Relaxed structures from a DFT study of Cd on Al's site at the Al core of the 90° Shockley partial in AlSb (F-43m)

They can include metastable forms and reference structures, such as a clean host or a free molecule. Learned potentials proposed many of the starting structures, and made any amorphous part.

The defect in the dipole's cell (Al287CdSb288, charge +1), relaxed in r2SCAN:
576
Lattice="21.3824 -21.4636 0.0156 23.9224 21.4636 -0.0279 0 0 17.4789" pbc="T T T"
Al 24.742 -17.422 0.016
Sb 17.071 -14.747 0.01
Sb 24.63 -14.749 0.009
Al 19.599 -13.848 0.012
Sb 11.963 -11.167 0.023
Sb 19.565 -11.169 0.01
Sb 27.089 -11.145 0.002
Al 22.09 -10.277 0.007
Sb 22.131 -7.598 0.008
Sb 29.625 -7.615 0.001
Al 32.136 -6.755 0.022
Al 17.099 -6.695 0.003
Al 24.653 -6.698 0.005
Al 9.386 -6.628 0.017
Sb 32.196 -4.077 0.021
Sb 17.231 -4.018 0
Sb 24.787 -4.018 0.003
Sb 9.198 -3.949 0.021
Al 4.169 -3.118 0.014
Al 19.793 -3.135 0.002
Al 27.313 -3.112 -0.005
Sb 20.148 -0.469 -0.002
Al 1.234 0.46 0.015
Sb 23.024 3.126 -0.003
Sb 38.586 3.089 0.012
Sb 15.604 3.232 -0.003
Al 25.564 4.042 -0.003
Al 41.111 4.039 -0.011
Al 18.11 4.064 -0.002
Sb 18.191 6.721 0.007
Sb 25.688 6.717 0
Sb 33.328 6.657 0.034
Al 20.696 7.608 0
Al 28.226 7.606 0.006
Al 35.872 7.586 0.001
Sb 13.214 10.25 -0.011
Sb 20.724 10.276 0.005
Sb 28.269 10.289 0.001
Al 15.72 11.116 0.029
Al 23.228 11.185 -0.004
Al 30.804 11.185 0.015
Sb 23.19 13.862 -0.008
Sb 30.785 13.875 -0.002
Al 18.185 14.669 -0.01
Al 25.701 14.761 -0.01
Sb 25.577 17.439 -0.02
Al 20.545 18.312 -0.02
Sb 3.793 -0.447 0.078
Al 8.636 0.544 0.072
Al 33.303 3.953 0.088
Sb 15.694 13.775 0.074
Al 34.716 -3.28 0.214
Al 15.077 0.634 0.249
Sb 35.248 -0.668 0.733
Al 12.662 0.65 1.475
Sb 37.893 -0.667 1.931
Sb 13.412 -3.954 2.122
Sb 31.342 -0.5 2.127
Al 26.469 0.469 2.105
Al 42.796 0.476 2.148
Sb 11.909 3.17 2.085
Al 9.471 7.637 2.128
Sb 18.487 -18.323 2.191
Al 20.999 -17.416 2.196
Sb 20.871 -14.745 2.193
Sb 28.355 -14.699 2.177
Al 15.756 -13.888 2.195
Al 23.382 -13.849 2.193
Sb 15.753 -11.188 2.189
Sb 23.344 -11.175 2.189
Sb 30.829 -11.176 2.17
Al 33.348 -10.359 2.185
Al 18.293 -10.282 2.197
Al 25.851 -10.27 2.191
Al 10.699 -10.219 2.208
Sb 33.339 -7.713 2.188
Sb 18.339 -7.593 2.203
Sb 25.884 -7.599 2.187
Sb 10.724 -7.503 2.195
Al 20.881 -6.704 2.195
Al 28.396 -6.72 2.182
Al 13.3 -6.624 2.156
Sb 5.467 -3.99 2.218
Sb 21.021 -4.023 2.199
Sb 28.497 -4.043 2.179
Al 38.26 -3.309 2.189
Al 31.007 -3.176 2.2
Al 15.989 -3.12 2.199
Al 23.561 -3.113 2.183
Al 7.994 -3.047 2.241
Sb 23.906 -0.444 2.163
Al 5.095 0.473 2.246
Al 18.997 0.456 2.2
Sb 4.597 3.125 2.185
Sb 19.285 3.121 2.187
Sb 26.835 3.132 2.169
Al 37.182 3.899 2.193
Al 21.802 4.03 2.184
Al 29.415 4.004 2.179
Al 7.045 4.112 2.16
Al 14.373 4.131 2.166
Sb 37.134 6.618 2.178
Sb 21.923 6.703 2.185
Sb 29.506 6.694 2.183
Sb 14.441 6.775 2.189
Al 16.958 7.596 2.194
Al 24.439 7.616 2.184
Al 32.062 7.57 2.228
Sb 16.97 10.253 2.209
Sb 24.483 10.294 2.183
Sb 32.096 10.279 2.198
Al 19.468 11.153 2.19
Al 27.006 11.195 2.184
Sb 19.43 13.822 2.189
Sb 26.982 13.878 2.178
Al 21.922 14.738 2.178
Al 29.509 14.789 2.183
Sb 21.797 17.412 2.166
Al 24.285 18.328 2.163
Sb 23.938 21.001 2.163
Al 35.833 -6.861 2.3
Sb 16.482 -0.465 2.252
Sb 34.534 3.039 2.322
Sb 35.796 -4.21 2.426
Sb 7.701 -0.363 2.397
Al 33.789 0.459 2.655
Sb 12.788 -0.435 3.994
Al 38.904 0.457 4.232
Al 12.183 -3.056 4.282
Sb 27.588 -0.452 4.329
Sb 41.491 -0.462 4.271
Al 30.095 0.464 4.256
Sb 15.556 3.118 4.328
Al 41.106 4.03 4.34
Al 10.728 4.14 4.296
Sb 10.715 6.789 4.306
Al 20.545 18.333 4.344
Sb 22.25 -18.333 4.38
Al 24.745 -17.423 4.386
Sb 17.068 -14.758 4.374
Sb 24.625 -14.755 4.378
Al 19.597 -13.859 4.376
Al 27.119 -13.85 4.379
Sb 11.962 -11.183 4.385
Sb 19.569 -11.181 4.375
Sb 27.075 -11.187 4.374
Al 14.499 -10.255 4.377
Al 22.093 -10.285 4.374
Al 29.58 -10.324 4.361
Sb 29.577 -7.671 4.367
Sb 14.531 -7.557 4.366
Sb 22.136 -7.608 4.372
Al 32.097 -6.894 4.373
Al 17.086 -6.672 4.392
Al 24.654 -6.7 4.37
Al 9.459 -6.548 4.384
Sb 32.093 -4.259 4.361
Sb 39.483 -4.105 4.403
Sb 17.215 -3.982 4.418
Sb 24.784 -4.025 4.364
Sb 9.483 -3.813 4.382
Al 4.131 -3.134 4.389
Al 19.787 -3.115 4.39
Al 27.304 -3.126 4.36
Sb 3.778 -0.462 4.371
Sb 20.125 -0.447 4.433
Al 15.278 0.44 4.436
Al 1.25 0.467 4.351
Al 22.692 0.461 4.376
Sb 23.036 3.126 4.365
Sb 30.663 3.096 4.39
Sb 38.562 3.115 4.358
Sb 8.236 3.262 4.36
Al 18.059 4.013 4.37
Al 25.577 4.037 4.356
Sb 33.322 6.643 4.44
Sb 18.168 6.684 4.378
Sb 25.702 6.718 4.362
Al 13.215 7.642 4.371
Al 20.676 7.584 4.369
Al 28.239 7.618 4.363
Al 35.871 7.568 4.371
Sb 13.209 10.289 4.374
Sb 20.712 10.255 4.369
Sb 28.293 10.308 4.363
Al 15.729 11.105 4.402
Al 23.216 11.171 4.368
Al 30.83 11.225 4.373
Sb 15.714 13.754 4.445
Sb 23.179 13.846 4.363
Sb 30.842 13.932 4.361
Al 18.186 14.689 4.384
Al 25.688 14.747 4.36
Sb 25.55 17.421 4.354
Al 33.289 3.937 4.508
Al 34.512 -3.305 4.603
Al 8.807 0.673 4.668
Sb 34.008 -0.683 5.139
Al 11.179 0.655 5.798
Sb 31.351 -0.67 6.308
Sb 11.911 3.165 6.448
Sb 30.831 -11.176 6.547
Al 30.962 -3.301 6.535
Sb 37.901 -0.512 6.469
Al 26.448 0.485 6.534
Al 42.774 0.461 6.461
Al 14.403 4.045 6.522
Al 21.795 4.016 6.548
Al 29.379 4.035 6.549
Sb 14.435 6.709 6.537
Al 9.475 7.631 6.507
Al 24.438 7.602 6.548
Sb 24.48 10.281 6.55
Al 27.003 11.177 6.548
Sb 26.971 13.858 6.542
Al 21.922 14.745 6.546
Al 29.496 14.757 6.541
Sb 21.798 17.423 6.533
Al 24.287 18.336 6.536
Sb 23.952 21.013 6.504
Sb 18.461 -18.337 6.556
Al 20.979 -17.431 6.563
Sb 20.86 -14.758 6.564
Sb 28.359 -14.711 6.574
Al 15.801 -13.852 6.564
Al 23.373 -13.862 6.564
Sb 15.78 -11.168 6.555
Sb 23.334 -11.188 6.561
Al 18.315 -10.276 6.561
Al 25.84 -10.285 6.556
Al 33.342 -10.331 6.576
Al 10.7 -10.238 6.571
Sb 33.335 -7.681 6.584
Sb 18.362 -7.597 6.559
Sb 25.866 -7.618 6.557
Sb 10.713 -7.525 6.568
Al 35.841 -6.852 6.638
Al 28.379 -6.759 6.555
Al 20.899 -6.705 6.558
Al 13.268 -6.613 6.551
Sb 28.45 -4.094 6.553
Sb 5.468 -4.028 6.555
Sb 21.046 -4.029 6.558
Sb 13.324 -3.9 6.561
Al 38.22 -3.193 6.563
Al 7.99 -3.079 6.551
Al 15.939 -3.055 6.606
Al 23.581 -3.116 6.555
Sb 7.391 -0.451 6.643
Sb 23.92 -0.449 6.554
Al 4.898 0.462 6.589
Al 18.837 0.451 6.619
Sb 4.597 3.133 6.555
Sb 19.272 3.108 6.556
Sb 26.815 3.146 6.55
Al 37.277 4.019 6.579
Al 7.063 4.095 6.573
Sb 21.92 6.694 6.552
Sb 29.492 6.716 6.557
Sb 37.191 6.703 6.555
Al 16.942 7.58 6.564
Al 32.043 7.599 6.596
Sb 16.966 10.24 6.585
Sb 32.087 10.296 6.566
Al 19.469 11.134 6.556
Sb 19.441 13.798 6.554
Sb 35.806 -4.2 6.716
Sb 34.739 3.088 6.698
Sb 16.231 -0.382 6.775
Al 35.471 0.502 7.02
Sb 11.137 -0.443 8.31
Al 11.805 -3.047 8.629
Al 39.151 0.447 8.603
Al 30.353 0.461 8.61
Al 10.742 4.106 8.641
Sb 22.244 -18.337 8.748
Sb 24.631 -14.753 8.748
Al 27.116 -13.81 8.743
Sb 19.57 -11.175 8.749
Sb 27.09 -11.149 8.742
Al 14.503 -10.269 8.738
Al 22.094 -10.279 8.746
Al 29.603 -10.283 8.732
Sb 14.547 -7.575 8.714
Sb 22.138 -7.601 8.747
Sb 29.625 -7.615 8.742
Al 17.103 -6.7 8.743
Al 24.658 -6.696 8.744
Sb 39.472 -4.132 8.722
Sb 17.239 -4.022 8.74
Sb 24.798 -4.016 8.741
Al 19.803 -3.131 8.741
Al 27.32 -3.111 8.733
Sb 20.163 -0.468 8.738
Sb 41.656 -0.469 8.684
Sb 27.76 -0.449 8.655
Al 22.689 0.463 8.723
Sb 8.298 3.127 8.723
Sb 23.028 3.127 8.736
Sb 30.695 3.118 8.708
Sb 15.633 3.258 8.738
Al 25.565 4.042 8.736
Al 41.111 4.032 8.729
Al 18.128 4.081 8.742
Sb 18.202 6.735 8.747
Sb 25.688 6.716 8.739
Sb 10.712 6.758 8.685
Al 13.219 7.603 8.72
Al 20.704 7.616 8.74
Al 28.225 7.604 8.745
Al 35.872 7.581 8.741
Sb 13.215 10.252 8.728
Sb 20.728 10.282 8.745
Sb 28.268 10.285 8.74
Al 23.231 11.187 8.735
Sb 23.19 13.863 8.731
Sb 30.775 13.864 8.736
Al 18.185 14.67 8.73
Al 25.701 14.759 8.728
Sb 25.581 17.436 8.718
Al 20.541 18.313 8.72
Al 24.739 -17.427 8.751
Sb 17.074 -14.756 8.751
Al 19.6 -13.854 8.752
Sb 11.961 -11.174 8.762
Al 32.136 -6.755 8.762
Al 9.379 -6.675 8.757
Sb 32.196 -4.077 8.761
Sb 9.281 -3.993 8.757
Al 4.175 -3.125 8.751
Sb 3.784 -0.456 8.815
Al 8.65 0.444 8.795
Al 1.23 0.457 8.754
Sb 38.584 3.087 8.751
Al 33.302 3.951 8.828
Sb 33.326 6.655 8.774
Al 15.719 11.118 8.768
Al 30.802 11.177 8.754
Sb 15.693 13.777 8.813
Al 34.716 -3.28 8.953
Al 15.102 0.667 9.045
Sb 35.248 -0.669 9.473
Al 12.728 0.661 10.137
Sb 13.33 -3.893 10.748
Sb 37.893 -0.667 10.672
Al 26.473 0.47 10.845
Sb 11.941 3.167 10.802
Sb 18.486 -18.325 10.932
Al 20.998 -17.418 10.934
Sb 20.872 -14.747 10.933
Sb 28.359 -14.716 10.909
Al 15.757 -13.898 10.933
Al 23.382 -13.85 10.929
Sb 15.759 -11.2 10.923
Sb 23.345 -11.176 10.928
Sb 30.83 -11.182 10.912
Al 33.348 -10.36 10.924
Al 18.297 -10.288 10.934
Al 25.851 -10.269 10.928
Sb 33.339 -7.713 10.928
Sb 18.346 -7.6 10.937
Sb 25.885 -7.598 10.927
Sb 10.714 -7.518 10.941
Al 20.887 -6.707 10.931
Al 28.397 -6.719 10.923
Al 13.271 -6.604 10.862
Sb 5.49 -3.998 10.944
Sb 21.037 -4.026 10.929
Sb 28.499 -4.042 10.921
Al 38.258 -3.309 10.929
Al 31.008 -3.176 10.941
Al 15.977 -3.082 10.901
Al 23.572 -3.111 10.919
Sb 31.34 -0.499 10.866
Sb 23.913 -0.443 10.903
Al 42.798 0.475 10.89
Sb 4.599 3.119 10.917
Sb 19.296 3.119 10.926
Sb 26.836 3.133 10.91
Al 37.181 3.897 10.934
Al 21.807 4.03 10.926
Al 29.415 4.004 10.919
Al 7.054 4.09 10.872
Al 14.386 4.15 10.894
Sb 37.132 6.616 10.919
Sb 21.927 6.703 10.925
Sb 29.505 6.693 10.923
Sb 14.451 6.79 10.927
Al 9.472 7.63 10.867
Al 16.965 7.607 10.933
Al 24.441 7.616 10.925
Sb 16.975 10.261 10.948
Sb 24.484 10.294 10.923
Sb 32.094 10.276 10.94
Al 19.472 11.159 10.929
Al 27.006 11.194 10.924
Sb 19.431 13.826 10.929
Sb 26.98 13.875 10.917
Al 21.923 14.74 10.917
Al 29.506 14.781 10.924
Sb 21.796 17.414 10.903
Al 24.284 18.328 10.897
Sb 23.94 21.001 10.906
Al 10.699 -10.232 10.952
Al 35.833 -6.861 11.04
Al 8.022 -3.063 10.985
Sb 16.533 -0.454 10.995
Al 19.033 0.448 10.954
Al 5.086 0.465 10.977
Al 32.061 7.568 10.969
Sb 7.682 -0.387 11.124
Sb 34.533 3.039 11.063
Sb 35.794 -4.21 11.167
Al 33.788 0.459 11.396
Sb 12.751 -0.402 12.685
Al 12.179 -3.029 12.994
Sb 41.492 -0.463 13.012
Al 30.094 0.465 12.997
Al 38.906 0.458 12.973
Al 10.731 4.112 13.007
Sb 10.719 6.769 13.044
Sb 22.25 -18.333 13.118
Al 24.745 -17.422 13.113
Sb 17.068 -14.758 13.115
Sb 24.625 -14.754 13.114
Al 19.597 -13.859 13.115
Al 27.119 -13.85 13.104
Sb 11.963 -11.181 13.13
Sb 19.569 -11.181 13.115
Sb 27.075 -11.187 13.109
Al 22.093 -10.285 13.113
Al 29.581 -10.325 13.099
Al 14.498 -10.249 13.094
Sb 29.577 -7.672 13.107
Sb 22.136 -7.608 13.112
Sb 14.527 -7.55 13.064
Al 32.097 -6.894 13.113
Al 17.085 -6.671 13.116
Al 24.653 -6.699 13.109
Al 9.459 -6.546 13.133
Sb 32.092 -4.259 13.103
Sb 39.483 -4.106 13.142
Sb 17.218 -3.983 13.109
Sb 24.783 -4.024 13.106
Sb 9.485 -3.813 13.139
Al 4.132 -3.135 13.109
Al 19.791 -3.115 13.106
Al 27.303 -3.124 13.101
Sb 3.788 -0.461 13.114
Sb 27.588 -0.451 13.071
Al 15.26 0.438 13.145
Al 1.256 0.467 13.095
Al 22.709 0.46 13.123
Sb 15.558 3.117 13.056
Sb 23.04 3.127 13.107
Sb 30.664 3.097 13.131
Sb 38.562 3.115 13.099
Sb 8.229 3.261 13.089
Al 18.061 4.013 13.102
Al 25.579 4.038 13.098
Al 41.106 4.029 13.081
Sb 18.17 6.684 13.115
Sb 25.703 6.719 13.103
Al 13.215 7.64 13.107
Al 20.677 7.585 13.108
Al 28.24 7.619 13.104
Al 35.871 7.57 13.113
Sb 13.207 10.287 13.114
Sb 20.713 10.256 13.109
Sb 28.293 10.309 13.104
Al 15.728 11.105 13.141
Al 23.217 11.171 13.108
Al 30.831 11.226 13.115
Sb 23.18 13.847 13.103
Sb 30.843 13.933 13.103
Al 18.186 14.689 13.124
Al 25.689 14.748 13.099
Sb 25.551 17.423 13.083
Al 20.546 18.333 13.083
Sb 20.152 -0.45 13.182
Al 33.289 3.938 13.248
Sb 33.322 6.644 13.181
Sb 15.713 13.753 13.185
Al 34.512 -3.305 13.345
Al 8.763 0.665 13.385
Sb 34.008 -0.683 13.88
Al 11.138 0.677 14.496
Sb 31.35 -0.67 15.049
Sb 13.403 -3.931 15.183
Sb 37.901 -0.512 15.209
Al 42.775 0.462 15.202
Sb 11.919 3.164 15.185
Al 14.409 4.048 15.247
Al 9.478 7.626 15.241
Sb 23.955 21.015 15.245
Sb 18.463 -18.334 15.297
Al 20.982 -17.429 15.303
Sb 20.86 -14.755 15.304
Sb 28.354 -14.694 15.306
Al 23.373 -13.861 15.302
Al 15.799 -13.841 15.3
Sb 15.774 -11.155 15.285
Sb 23.333 -11.187 15.301
Sb 30.832 -11.18 15.284
Al 18.311 -10.27 15.297
Al 25.84 -10.286 15.293
Al 33.342 -10.332 15.316
Al 10.701 -10.222 15.315
Sb 33.335 -7.682 15.324
Sb 18.355 -7.591 15.293
Sb 25.864 -7.618 15.297
Sb 10.724 -7.506 15.314
Al 28.377 -6.758 15.294
Al 20.893 -6.703 15.295
Al 13.291 -6.607 15.258
Sb 28.447 -4.094 15.294
Sb 5.44 -4.02 15.284
Sb 21.032 -4.027 15.291
Al 30.959 -3.301 15.275
Al 38.221 -3.194 15.304
Al 7.961 -3.083 15.296
Al 15.961 -3.084 15.304
Al 23.571 -3.117 15.293
Sb 23.925 -0.451 15.303
Al 4.906 0.478 15.332
Al 18.835 0.45 15.35
Al 26.45 0.485 15.278
Sb 4.59 3.142 15.29
Sb 19.267 3.106 15.292
Sb 26.817 3.146 15.292
Al 21.792 4.017 15.288
Al 29.38 4.037 15.29
Al 37.278 4.021 15.319
Al 7.05 4.118 15.291
Sb 14.435 6.711 15.275
Sb 21.919 6.694 15.292
Sb 29.494 6.718 15.298
Sb 37.192 6.705 15.296
Al 16.943 7.579 15.3
Al 24.438 7.603 15.288
Al 32.045 7.603 15.336
Sb 16.966 10.239 15.324
Sb 24.48 10.282 15.29
Sb 32.091 10.302 15.307
Al 19.469 11.133 15.295
Al 27.003 11.18 15.289
Sb 19.441 13.798 15.293
Sb 26.973 13.861 15.283
Al 21.923 14.745 15.285
Al 29.499 14.764 15.283
Sb 21.801 17.424 15.271
Al 24.291 18.338 15.271
Al 35.841 -6.853 15.379
Sb 7.407 -0.445 15.404
Sb 34.74 3.089 15.438
Sb 35.808 -4.2 15.456
Sb 16.224 -0.401 15.48
Al 35.472 0.503 15.759
Sb 11.1 -0.368 17.046
Al 39.151 0.448 17.341
Sb 14.544 -7.565 17.449
Cd 11.898 -3.094 17.386
Sb 27.761 -0.45 17.398
Sb 41.656 -0.47 17.422
Al 30.354 0.461 17.351
Sb 30.696 3.118 17.448
Al 10.747 4.105 17.38
Sb 10.71 6.758 17.424
Sb 22.246 -18.335 17.489
Al 27.114 -13.805 17.483
Al 14.504 -10.257 17.475
Al 29.603 -10.282 17.468
Sb 39.475 -4.133 17.461
Al 22.68 0.462 17.464
Sb 8.27 3.197 17.464
Al 13.218 7.599 17.46
